Computed values

When a Ga atom (neighbours O at 1.81, 1.84 and 1.92 Å; H at 1.64 Å; nearest metal Zn at 3.05 Å; 1.64 Å from the defect) at an O vacancy holding two H (charge 0; as two H on metals; the missing O was bonded to 1 In, 1 Ga and 2 Zn; nearest metals Ga at 1.9 Å, Zn at 2.2 Å, In at 2.4 Å, Zn at 2.5 Å and Ga at 3.5 Å) in amorphous InGaZnO4 generated with a cooling rate of 3 K/ps is calculated with LAK ΔSCF on r2SCAN geometries (remark: not checked against measurements; a learned potential made the glass), the ΔEB(Ga 2p) with respect to the pristine-film Ga average is -0.04 eV.
We ran HISS on the O vacancy neighboring a Sn dopant on a Si site in alpha-quartz silica (net spin 1 μB at charge -1 and 0 μB at charge -2) (remark: the same atoms are lower as another defect; such barriers missed their lab check, and real ones can be far lower) and found that its classical electron capture barrier at charge -1 from the configuration coordinate diagram is 0.03 eV and its Marcus electron-capture barrier, q = -1 is 0.03 eV.